DFT results

SnCa5SrGeO2 in Amm2, #38; PBEsol; mean interatomic distance between calcium and its 2 nearest neighbouring atoms: 2.368 Å
SrCa3As2H2 in Fmmm; PBEsol; mean interatomic distance between calcium and its 2 nearest neighbouring atoms: 2.378 Å
CaSr3As2H2 in Fmmm, #69; PBEsol; mean interatomic distance between calcium and its 2 nearest neighbouring atoms: 2.384 Å